Computed values

compound & symmetry & system & theory & remark & result & observed \\
\hline
HfTaSnS$_{6}$ & No. 156 & at 4 GPa & MS2 & - & density of states within about 0.2 eV of the Fermi level 0.240 states/eV per atom & - \\
ZrW$_{2}$N$_{3}$ & No. 139 & - & DFT (PBE) & - & density of states within about 0.2 eV of the Fermi level 0.519 states/eV per atom & - \\
WCrO$_{6}$ & No. 38 & - & r²SCAN+rVV10 & - & volume 13 Å³/atom & - \\
Pd4HfSi & Pmmn & - & MACE-MPA-0 (machine-learned potential) & - & formation energy -0.7 eV/atom & - \\
AgGaS$_{2}$ (silver gallium disulfide) & No. 187 & - & PBE+D3(BJ) & - & density of states within about 0.2 eV of the Fermi level 0.374 states/eV per atom & - \\
InB$_{2}$N$_{3}$ & No. 156 & - & DFT (PBEsol) & - & volume 9 Å³/atom & - \\
Ge$_{5}$Se$_{4}$Te & No. 12 & at 0.5 GPa & r2SCAN meta-GGA & - & lattice constant a 13.29 Å; lattice constant b 4.018 Å; lattice constant c 9.836 Å; density 5.853 g/cm³; mean distance to the nearest neighbour 2.769 Å & - \\
zinc-blende gallium monoarsenide & No. 216 & at 3 GPa & MS2 & - & mean electron effective mass 0.07 m_e & GaAs (zinc blende, F-43m) at ambient pressure: electron mass 0.067 m_e (0 K) \\
TaMo2N3 & P-3m1 & at 3 GPa & DFT (PBEsol) & - & volume 10 Å³/atom & - \\
Ta$_{2}$W$_{2}$CN$_{3}$ & No. 44 & -1.2% uniaxial strain along [100] & r2SCAN meta-GGA & - & lattice constant a 2.897 Å; lattice constant b 11.46 Å; lattice constant c 5.072 Å; density 15.45 g/cm³; mean distance to the nearest neighbour 2.196 Å; shortest distance from C to its first shell of neighbours 2.184 Å & - \\
Zn$_{3}$Ge$_{3}$P$_{4}$I$_{4}$ & No. 44 & - & vdW-DF & - & density of states within about 0.4 eV of the Fermi level 0.311 states/eV per atom & - \\
FeB-type titanium monosilicide & - & - & DFT (PBEsol) & - & elastic Debye temperature 667.1 K & - \\
BeBrCl & Ima2 & +2% uniaxial strain along [001] & GLLB-SC & doubtful & hole mass (harmonic mean over directions) 1.859 m_e & - \\
W$_{2}$Ta$_{2}$Si$_{3}$Ge & No. 25 & - & vdW-DF & doubtful: it relaxed to a cell whose proportions differ from the given one's by over 8% & volume 16 Å³/atom & - \\
NaAlAsI & No. 69 & +1% biaxial strain in the (010) plane & MACE-MPA-0+D3(BJ) (machine-learned potential) & - & volume 26 Å³/atom & - \\
SnSiO4 & Cmmm & - & DFT-LDA & - & calculated smallest direct gap 2.496 eV & - \\
InGa2P3 & Cmc21 & -1% uniaxial strain along [100] & DFT (PBE) & - & longest distance from Ga to its first shell of neighbours 2.414 Å; mean transverse strain 0.213 % & - \\
RhPtNi3Al10 & Pm & - & r2SCAN meta-GGA & - & density of states within about 0.4 eV of the Fermi level 0.357 states/eV per atom & - \\
Al$_{2}$O$_{3}$ (aluminum(III) oxide) & No. 160 & -3% biaxial strain in the (0001) plane & DFT (PBEsol) & - & lowest optical phonon at the zone centre (negative if imaginary) 203.4 cm⁻¹ & - \\
IrMn & No. 123 & -3% uniaxial strain along [110] & DFT-LDA & doubtful & largest spin moment on one atom 0.690 μB; energy relative to the unstrained cell 14.50 meV/atom & - \\
CuC$_{2}$N$_{2}$S$_{2}$ & - & freestanding sheet & r²SCAN+SOC & - & density of states within about 0.2 eV of the Fermi level 0.207 states/eV per atom & - \\
rhombohedral lanthanum aluminium oxide & - & - & PET-OMat-S (machine-learned potential) & - & shear modulus (Hill average) 115.2 GPa; Young's modulus (Hill average) 284.9 GPa; energy relative to the Imma structure 0.20 meV/atom; Poisson's ratio (Hill average) 0.237; longitudinal speed of sound in a polycrystal 7.239 km/s; transverse speed of sound in a polycrystal 4.250 km/s & - \\
SiSn & No. 225 & - & SevenNet-0 (machine-learned potential) & - & energy relative to the Pmma structure -72.81 meV/atom & - \\
ScAlGa2N4 & Pm & - & DFT (PBEsol) & - & formation energy -1.1 eV/atom & - \\